When polar orthorhombic (Pca2_1) HfO2, Y on 12.5% of cation sites, Ti on 6.25% of cation sites, compensating O vacancies on 3.12% of O sites (fully relaxed at zero stress, one Hf26Y4Ti2O62 special quasirandom structure, uniform switching path that exchanges the polar and spacer layers) is calculated with HSE06 on r2SCAN+rVV10 geometries (remark: the polar phase is strongly distorted), the calculated band gap (at the transition state) is 4.62 eV.
When monoclinic (P21/c) Hf0.5Zr0.5O2 with Ba on 3.12% of the cation sites and Ta on 6.25% of the cation sites (stress-free, one quasi-random Zr15Hf14Ta2BaO64 cell) is calculated with HSE06 hybrid DFT (remark: not checked against measurements), the calculated band gap (counting any defect levels) is 4.91 eV.
When Sr,Nb-codoped polar orthorhombic HfO2 (Pca2₁) with 6.25% Sr and 12.5% Nb on the cation sites (stress-free, Hf26Nb4Sr2O64 SQS supercell, one configuration) is calculated with HSE06 on r2SCAN+rVV10 geometries (remark: not checked against measurements), the calculated band gap (counting any defect levels) is 4.50 eV.
We ran r2SCAN+rVV10 on a bilayer of α-In2Se3-type Al2Te3 (fourfold side up) on α-In2Se3-type Al2Te3 (fourfold side down) in AbBcA BcAaB stacking (sites labeled bottom to top, uppercase for anions and lowercase for cations) (remark: not checked against measurements) and found that its calculated band gap is 1.08 eV.
When Sr,Ta-codoped polar orthorhombic ZrO2 (Pca2₁) with 6.25% Sr and 12.5% Ta on the cation sites (stress-free, Zr26Ta4Sr2O64 SQS supercell, one configuration) is calculated with HSE06 on r2SCAN+rVV10 geometries (remark: not checked against measurements), the calculated band gap (counting any defect levels) is 5.14 eV.
We ran DFT-LDA on polar orthorhombic HfO2 (space group 29) with cation-site Sr at 6.25% and compensating O vacancies on 3.12% of the O sublattice ((111) film, -2% biaxial strain, one Hf30Sr2O62 SQS) (remark: not checked against measurements) and found that its calculated band gap (counting any defect levels) is 3.78 eV.
We ran HSE06 on r2SCAN+rVV10 geometries on Ba,Nb-codoped polar orthorhombic Hf0.5Zr0.5O2 (Pca2₁) with 6.25% Ba and 12.5% Nb on the cation sites (zero stress, one Hf13Zr13Nb4Ba2O64 SQS supercell, coherent switching path through the t-phase) and found that its calculated band gap (at the transition state) is 4.19 eV.
When Mg/W co-doped tetragonal HfO2 (P42/nmc) with 6.25% Mg and 6.25% W on the cation sites (stress-free, Hf28Mg2W2O64 SQS supercell, one configuration) is calculated with HSE06 on r2SCAN+rVV10 geometries (remark: not checked against measurements; the tetragonal cell is distorted, and is tetragonal only on average), the calculated band gap (counting any defect levels) is 4.35 eV.
We ran HSE06 on r2SCAN+rVV10 geometries on polar orthorhombic (Pca21) HfO2 with La on 6.25% of the cation sites and Nb on 6.25% of the cation sites ((001) film at -2% biaxial strain, one quasi-random Hf28La2Nb2O64 cell, uniform polarization reversal with oxygen crossing the cation planes, through Pbcm) and found that its calculated band gap (at the transition state) is 4.67 eV.
When an α-In2Se3-type monolayer of AlInSSe2 with Se-Al-S-In-Se stacking from the bottom (geometry optimized from a polar guess, CN 4 metal at the bottom and CN 6 metal at the top) is calculated with r2SCAN+rVV10 (remark: not checked against measurements), the calculated band gap is 1.65 eV.
We ran DFT-LDA on layered hexagonal (held flat) AlN with Be on 18.8% of the cation sites and compensating vacancies on 6.25% of the N sites (stress-free, one quasi-random Al39Be9N45 cell) (remark: the same calculation in HSE06 missed its lab check) and found that its calculated band gap (counting any defect levels) is 1.50 eV.
We ran HSE06 on r2SCAN+rVV10 geometries on a superlattice of alternating (100) layers of anatase TiO2 and SnO2 (2 and 1 cation planes in turn, stress-free, space group Imma) (remark: not checked against measurements) and found that its calculated band gap is 4.11 eV.
We ran HSE06 on r2SCAN+rVV10 geometries on S-substituted polar orthorhombic ZrO2 (Pca2_1) with S on 3.12% of the anion sites (σ = 0, Zr32O62S2 cell, lowest unconstrained +P → −P path found for 32 f.u.) and found that its calculated band gap (at the transition state) is 3.82 eV.
We ran DD-PBE0 on r2SCAN+rVV10 geometries on a (111)-stacked superlattice of MgO and ZnO, both in the sodium chloride structure (2/2 cation-plane stacking, zero stress, R-3m symmetry) (remark: not checked against measurements) and found that its calculated band gap is 4.86 eV.
When Mg-doped SrZrO3 perovskite (1 Mg replacing Sr per 8 f.u.) (stress-free, space group Pm) is calculated with r2SCAN+rVV10 (remark: not checked against measurements), the calculated band gap is 4.30 eV.
We ran HSE06 on r2SCAN+rVV10 geometries on Pca2₁ ZrO2 with 12.5% Ce on the cation sites (+2% biaxial strain relative to the polar phase's (001) plane, lowest-energy orientation for this phase, one Zr28Ce4O64 SQS cell) (remark: not checked against measurements) and found that its calculated band gap (counting any defect levels) is 3.80 eV.
When an antiparallel bilayer of GaSe-type AlSe on HfSe2 in AbC AccA stacking (sites lettered from the bottom, anions in capitals, strained to a common lattice) is calculated with r2SCAN+rVV10 (remark: not checked against measurements), the calculated band gap is 0.91 eV.
When a bilayer of SnSSe (S-Sn-Se from the bottom) on GaSe in AbbA CaB stacking (sites lettered from the bottom, anions in capitals, strained to a common lattice) is calculated with rev-vdW-DF2 (remark: not checked against measurements), the calculated band gap is 0.30 eV.
When tetragonal (P42/nmc) HfO2 (clamped to the polar phase's (101) plane at +3% biaxial strain, in its own lowest orientation) is calculated with HSE06 on r2SCAN+rVV10 geometries (remark: not checked against measurements; the tetragonal cell is distorted, and is tetragonal only on average), the calculated band gap is 6.50 eV.
When Ca,Mo-codoped polar orthorhombic HfO2 (Pca2₁) with 3.12% Ca and 3.12% Mo on the cation sites (fully relaxed at zero stress, one Hf30CaMoO64 special quasirandom structure, uniform switching path that exchanges the polar and spacer layers) is calculated with HSE06 on r2SCAN+rVV10 geometries (remark: another path to the same state is lower), the calculated band gap (at the transition state) is 3.56 eV.
We ran DD-PBE0 on r2SCAN+rVV10 geometries on Ca5Hf4O13 in Cmc21 and found that its calculated band gap is 6.81 eV.
We ran HSE06 on r2SCAN+rVV10 geometries on the tetragonal (P42/nmc) phase of ZrO2 doped with Na on 6.25% of cation sites, with 4.69% of the O sites vacant for charge compensation (stress-free, Zr30Na2O61 SQS supercell, one configuration) (remark: not checked against measurements) and found that its calculated band gap (counting any defect levels) is 5.50 eV.
We ran HSE06 on r2SCAN+rVV10 geometries on Al,Mo-codoped polar orthorhombic HfO2 (Pca2₁) with 6.25% Al and 3.12% Mo on the cation sites (stress-free, Hf29Al2MoO64 SQS supercell, one configuration) (remark: not checked against measurements) and found that its calculated band gap (counting any defect levels) is 3.19 eV.
We ran r2SCAN meta-GGA on the antipolar Pbca phase of HfO2 with La and P substituted on 3.12% and 3.12% of the cation sites, respectively (stress-free, Hf30LaPO64 SQS supercell, one configuration) (remark: not checked against measurements) and found that its calculated band gap (counting any defect levels) is 4.47 eV.